Computed values

| Compound | Case | Functional | Remark | Result |
|---|---|---|---|---|
| F_i in amorphous InGaZnO$_{4}$ | at a site where it rests at charge -1 as a fluoride ion, with F bonded to Ga at 1.90 Å, Zn at 2.07 Å, Fermi level at the conduction band minimum, against ½F2 | r2SCAN meta-GGA | a learned potential made the glass; not checked against measurements; one site in one model | formation energy (charge -1) -3.07 eV |
| SiCl$_{4}$ adsorbed on α-cristobalite SiO$_{2}$(101) with 2.4 –OSi(CH3)3 and 2.4 –OH per nm² | coverage 0.61 per nm², intact | RPA@PBEsol//r²SCAN+rVV10 | not checked against measurements; distant slab atoms move, so it may depend on the cell's size; one of several forms of this termination | adsorption energy (negative if bound) -0.29 eV |
| H2Se adsorbed on amorphous HfO2 with 6.7 OH per nm² | coverage 0.84 per nm², intact | r²SCAN+rVV10 | not checked against measurements; one small patch, and a learned potential made the glass | adsorption energy (negative if bound) -0.63 eV |